{"formula": "TaCo", "sg": "P-6m2", "xc": "LDA", "magnetization M [μ_B/atom]": 0.25}
{"formula": "Na5CoSO2", "sg": "P4/mmm", "case": "-0.5% biaxial strain in the (001) plane", "xc": "revTPSS", "magnetization M [μ_B/atom]": 0.22}